Computed values

r2SCAN+U+rVV10 fit to orders, mean field run on trigonal MnBr2 in P-31m, transition: Curie finished: mean-field Curie temperature by the fit to orders = 124 K
r2SCAN+U fit to orders, mean field run on monoclinic FeOF in Cm, transition: Curie finished: mean-field Curie temperature by the fit to orders = 814 K
r2SCAN+U fit to orders, mean field run on tetragonal TlFeCrF6 in I-4m2, transition: Curie finished: mean-field Curie temperature by the fit to orders = 96 K
r2SCAN+rVV10 fit to orders, mean field run on rhombohedral Mn2FeSbO6 in R3, transition: Curie finished: mean-field Curie temperature by the fit to orders = 735 K
r2SCAN+U fit to orders run on CsFeO2 in Cc, transition: Curie finished: mean-field Curie temperature by the fit to orders = 1385 K, Curie-Weiss temperature by the fit to orders = -1449 K, magnon bandwidth by the fit to orders = 147 meV